Simulation summary

PBEsol ΔSCF on r2SCAN+rVV10 geometries gives a C atom (in a molecule with no bond to the surface; bonded to 3 H and C; one of 3 alike) of intact adsorbed (3-aminopropyl)triethoxysilane on SiO2(101) (α-cristobalite, OSiMe3: 2.4 nm⁻², OH: 2.4 nm⁻²) (adsorbed at a surface density of 0.61 × 10¹⁴ per cm²) (remark: its lab check passed, but had no case like this; one of several forms of this termination) a core-level C 1s binding energy (from the vacuum level of the adsorbate-free surface, calibrated to one measured line) of 290.02 eV. r2SCAN ΔSCF on r2SCAN+rVV10 geometries gives a C atom (in C11H24N3Zr; bonded to H and 2 C; one of 4 alike) of reacted ZrCp(NMe2)3 (turned into C11H24N3Zr (with H from the slab, on Hf and O)) on hydroxylated m-HfO2(001) at a bridging OH coverage of 7.6 nm⁻² (adsorbed at a surface density of 0.95 × 10¹⁴ per cm²) (remark: its lab check passed, but had no case like this; other products may be lower) a core-level C 1s binding energy (from the vacuum level of the adsorbate-free surface, calibrated to one measured line) of 288.58 eV. r2SCAN ΔSCF on r2SCAN+rVV10 geometries gives a C atom (bonded to 3 H and C; one of 8 alike) of intact adsorbed Ti(OiPr)4 on amorphous Al2O3 with 7.2 OH groups/nm² (adsorbed at a surface density of 0.45 × 10¹⁴ per cm²) (remark: its lab check passed, but had no case like this; one small patch, and a learned potential made the glass; the surface is metastable, as it has a lower form; a bond of the surface opens) a core-level C 1s binding energy (from the vacuum level of the adsorbate-free surface, calibrated to one measured line) of 290.12 eV.